Computed values

Within r2SCAN+rVV10//rev-vdW-DF2, Ru(C6H6)(chd) adsorbed on Ru(10-15) (chd: 1,3-cyclohexadiene) (remark: the same calculation in rev-vdW-DF2 missed its lab check; some starts fell apart, so it may be short-lived) is found to have a ΔE_ads (negative for stable adsorption) of -4.68 eV and a formation energy (reference species: Ru(s), CH₄(g), H₂(g)) of 10.74 eV. Within RPBE//rev-vdW-DF2, BH₃ adsorbed on Mo(110) with an F precoverage of 10.7 nm⁻² (1.12 nm² of surface per periodic cell) (remark: the same calculation in rev-vdW-DF2 missed its lab check on clean surfaces; the layer rearranges into a higher form than its reference, and a lower one may exist; the layer has a lower arrangement that the search missed) is found to have a ΔE_ads (negative for stable adsorption) of -2.08 eV and a shift in adsorption energy vs. the clean surface (positive if weaker) of 0.36 eV. WOCl₄ adsorbed on monolayer MoS₂ (freestanding) (coverage 0.72 × 10¹⁴ cm⁻², molecular state) was studied in r2SCAN+rVV10 (remark: not checked against measurements), where its binding energy to the surface (negative if bound) equals -0.53 eV. NF₃ adsorbed on Si-CH₃-terminated a-SiO₂ (4.1 Si-CH₃ nm⁻²) (coverage 0.69 × 10¹⁴ cm⁻², molecular state) was studied in RPBE-D3//r2SCAN+rVV10 (remark: not checked against measurements; one small patch, and a learned potential made the glass; at best metastable, as a reacted form is lower in r2SCAN+rVV10), where its binding energy to the surface (negative if bound) equals -0.10 eV. Within HSE06-D3//r2SCAN+rVV10, AlMe3 adsorbed on hydroxylated α-Al2O3(1-102), with 4.1 terminal OH and 4.1 bridging OH per nm² (coverage 0.82 per nm², intact) (remark: not checked against measurements; counts from the monomer, though the vapour can be largely dimers; at best metastable, as a reacted form is lower in r2SCAN+rVV10) is found to have a binding energy to the surface (negative if bound) of -1.95 eV. H₂ adsorbed on the Ir(111) surface with 1.9 preadsorbed acetylacetonate ligands per nm² (1.61 nm² cell, acac: acetylacetonate) was studied in rev-vdW-DF2 (remark: this method missed its lab check on clean surfaces; an adsorbed state may be short-lived), where its ΔE_ads (negative for stable adsorption) equals -0.10 eV. SiCl₄ on the fluorinated rutile GeO₂(110) surface carrying 5.6 terminal and 5.6 bridging F atoms per nm² (coverage 0.93 × 10¹⁴ cm⁻², molecular state) was studied in HSE06-D3//r2SCAN+rVV10 (remark: not checked against measurements; depends on the slab's thickness), where its binding energy to the surface (negative if bound) equals -0.45 eV. Within HSE06-D3//r2SCAN+rVV10, ZrCl₄ adsorbed on Cl-terminated Si(111), with one Cl on each top Si atom (coverage 0.87 × 10¹⁴ cm⁻², molecular state) (remark: not checked against measurements) is found to have a binding energy to the surface (negative if bound) of -0.46 eV. Zr(NEtMe)4 adsorbed on TiN(111), with a full layer of NH in the places of the next N (coverage 0.68 per nm², intact) was studied in vdW-DF2 (remark: not checked against measurements; an idealized termination), where its binding energy to the surface (negative if bound) equals -0.87 eV. Within rev-vdW-DF2//r2SCAN+rVV10, Si(OEt)4 adsorbed on fluorinated monoclinic HfO2(-111), with 18.3 F per nm² (coverage 0.76 × 10¹⁴ cm⁻², molecular state) (remark: not checked against measurements; the surface is metastable, as it has a lower form; a bond of the surface opens) is found to have a binding energy to the surface (negative if bound) of -1.93 eV. Within rev-vdW-DF2//r2SCAN+rVV10, Zr(NMe2)4 adsorbed on hydroxylated rutile SnO2(110), with 4.7 terminal OH and 4.7 bridging OH per nm² (coverage 0.78 × 10¹⁴ cm⁻², molecular state) (remark: not checked against measurements; the gap nearly closes, so it's sensitive to the cell and method; depends on the slab's thickness; at best metastable, as a reacted form is lower in r2SCAN+rVV10) is found to have a binding energy to the surface (negative if bound) of -1.12 eV. ZnEt2 adsorbed on bare Cu2O(111) (coverage 0.81 × 10¹⁴ cm⁻², molecular state) was studied in RPBE-D3//r2SCAN+rVV10 (remark: not checked against measurements; at best metastable, as a reacted form is lower in r2SCAN+rVV10), where its binding energy to the surface (negative if bound) equals -1.82 eV.